Task: estimate the r²SCAN result for Bi3SnIn10Ni12 in R3m, #160.
Answer: cell volume per atom 19.1 Å3/atom

Task: estimate the r2SCAN+rVV10 result for In15MnTe7Se16Br in Cm, #8.
Answer: calculated Eg 1.63 eV

Task: estimate the r²SCAN result for AlInI3(110) in P21/c, #14.
Answer: ionization potential (IP) 5.75 eV

Measurements on HfS2 (P-3m1) find an electronic permittivity of 6.2 (in the basal plane, infrared reflectivity).
Q: What does r²SCAN give for 1T-hafnium disulphide in P-3m1, #164?
A: The ε_elec from r2SCAN is 7.51.

Task: estimate the r²SCAN result for SrAs in Immm.
Answer: bulk modulus B0 39 GPa

Q: What does r²SCAN give for Sn2Ti6O in I4/mmm, #139?
A: The net magnetization is 0.00 Bohr magnetons per atom.

Q: What does HSE06+TS (on r2SCAN+rVV10's structures) give for LiSn2O3(OH)3 in Cm (scheme: MBD-FI, parts: layers) (remark: unreliable with an alkali metal)?
A: The interlayer binding energy at the HSE06+TS level is 92.7 meV/Å².

Task: estimate the r2SCAN+rVV10 result for Ga4Cu3Se8 in I-4m2, #119.
Answer: ΔEf -0.56 eV atom⁻¹

Task: estimate the r2SCAN+rVV10 result for GaAlGeO5 in P-1.
Answer: density ρ 5.17 g/cc and E_coh per atom 5.56 eV atom⁻¹

Q: What does r2SCAN+rVV10 give for the (0001) surface of La3Dy3Cu2Si2S14 in P3?
A: The surface energy is 0.92 J/m2.

Task: estimate the r2SCAN+rVV10 result for Zn10Sc4Sr3 in P-6m2, #187.
Answer: cell volume per atom 22.9 Å3/atom

Q: What does r²SCAN give for the (10-10) surface of Ca4Ta2O9 in P-3c1?
A: The semilocal ionization energy is 4.80 eV and the EA (semi-local DFT) is -0.29 eV.

Task: estimate the r2SCAN, with a whole hole result for VCuS3 in Pnma, #62 (element: S, hole: whole).
Answer: first inflection point of the S K-edge with a full core hole 2469.1 eV, position of the first S K-edge XANES peak (full core hole) 2471.2 eV, absorption cross-section at the first S K-edge peak with a full core hole 0.107 Mb and energy of the strongest S K-edge peak (full core hole) 2479.4 eV

Task: estimate the r²SCAN result for Hf6TiN8 in Fm-3m.
Answer: cell volume per atom 11.8 Å3/atom

Task: estimate the r2SCAN+U result for Rb2Ni2S3O12 langbeinite.
Answer: density ρ 3.90 g/cc and ΔE vs. competing phases -10 meV per atom

Task: estimate the r2SCAN+rVV10 result for Zn3MgS4 in P-43m, #215.
Answer: G 30 GPa and elastic modulus (E) 79 GPa

Task: estimate the r²SCAN result for Fe4Zr3HfGe2Si2 in Pmm2, #25.
Answer: cell volume per atom 15.9 Å3/atom

Q: What does r2SCAN+rVV10 give for Ga6InNi8Zr in P4/mmm, #123?
A: The net magnetization is 0.00 Bohr magnetons per atom.

Q: What does r²SCAN give for HfCdCaS4 in P4122, #91?
A: The bulk modulus B0 is 68 GPa.

Task: estimate the r²SCAN result for the (001) surface of Rb6Cu3MnTa2Se4S8 in Fddd.
Answer: ionization potential (IP) 4.11 eV

Q: What does r2SCAN+rVV10 give for AgAu2TaSe4 in P-42m?
A: The G is 13 GPa and the elastic modulus (E) is 35 GPa.

Task: estimate the r²SCAN result for MoLa15O16Se4S8 in Pmm2, #25.
Answer: density ρ 5.54 g/cc, ΔE vs. competing phases 79 meV per atom and E_coh per atom 6.25 eV atom⁻¹

Task: estimate the r²SCAN result for ZnTiSb in P4/nmm, #129.
Answer: density ρ 6.82 g/cc, ΔE vs. competing phases -27 meV per atom, E_coh per atom 3.31 eV atom⁻¹ and D(EF) 0.40 per eV per atom

Q: What does r2SCAN+U give for Gd7Cu16ZnO32 in P1 (remark: the magnetic order is undecided)?
A: The highest magnetic moment on any atom is 6.89 μ_B, the saturation magnetisation μ_0M_s is 0.15 T and the min(E_non-FM) − EFM is -1 meV per magnetic atom.